Computed values

- Cs2PtHgBr6 (I4/mmm): r2SCAN lattice parameter a 7.945 Å, cell parameter along the c axis 11.18 Å
- RhBiS (P213), point defect Pb_Bi, substitution level 1/8: r2SCAN lattice parameter a 6.182 Å, average distance from the impurity site to the 4 nearest atoms 2.710 Å, volume change per atom -0.155 %
- Cu2CdGeTe4 (I-42m), point defect Pd_Cd, substitution level 1/4: r2SCAN (remark: doubtful: the k-mesh, or the interpolation on it, may be too coarse) lattice parameter a 6.126 Å, cell parameter along the c axis 12.00 Å
- HgGeS, film with its surfaces parallel to the (11-20) planes, ~9 Å thick: PBEsol lattice parameter a 5.904 Å, lattice parameter b 7.261 Å, average nearest-neighbor distance 2.485 Å, thickness between the outermost atoms 7.297 Å
- ZrAuGe2 (P4/mmm): r2SCAN lattice parameter a 4.340 Å, cell parameter along the c axis 3.793 Å
- Ru5PdGa5Pb (P1), far pair: r2SCAN lattice parameter a 7.482 Å, lattice parameter b 7.469 Å, cell parameter along the c axis 7.582 Å, d_min(Pb–Pb) 4.299 Å
- Mg2Zn5S6Se (R3m), point defect In_Zn (site 5 of 5), substitution level 1/15: r2SCAN lattice parameter a 3.921 Å, cell parameter along the c axis 67.34 Å, average distance from the impurity site to the 4 nearest atoms 2.645 Å, volume change per atom 2.144 %
- ordered In0.375Ga0.625P (Pmm2): PBEsol lattice parameter a 3.951 Å, lattice parameter b 7.908 Å, cell parameter along the c axis 11.24 Å
- Rh2PtNi (P4/mmm), point defect Fe_Pt, substitution level 1/8: PBEsol lattice parameter a 3.742 Å, cell parameter along the c axis 3.753 Å, average distance from the impurity site to the 12 nearest atoms 2.608 Å, volume change per atom -0.841 %
- Hf3TiS8 (P2), Sn substituting for Hf (site 2 of 3), 1 in 6: r2SCAN lattice parameter a 5.680 Å, lattice parameter b 7.169 Å, cell parameter along the c axis 6.289 Å, average distance from the impurity site to the 6 nearest atoms 2.572 Å, volume change per atom 0.102 %
- Pb2ZrNbO6 (R3m): r2SCAN lattice parameter a 5.815 Å, cell parameter along the c axis 14.43 Å
- WFeCo2 (P4/mmm), point defect Ni_Fe, substitution level 1/8: r2SCAN lattice parameter a 3.539 Å, cell parameter along the c axis 3.608 Å, average distance from the impurity site to the 12 nearest atoms 2.527 Å, volume change per atom 0.105 %